cubic Pt$_3$Nb in Pm$\bar{3}$m, under biaxial strain of -0.5% in the (001) plane by BEEF-vdW → calculated energy gap 0.00 eV
orthorhombic ordered Ba$_{0.25}$Ca$_{0.75}$Te in Cmmm by r²SCAN+rVV10 → calculated energy gap 1.82 eV
Sc2ZnHfO6 in R3 by DD-r²SCANH → calculated energy gap 6.99 eV
triclinic GaCl$_2$I in P$\bar{1}$, at a pressure of 2 GPa by HSE06+D3 → calculated energy gap 4.16 eV